First-principles data

With PBE, we obtain for OsNbLiSi [F-43m, No. 216] a theoretical density of 9.44 g/cm^3 and a cohesion energy of 5.87 eV per atom.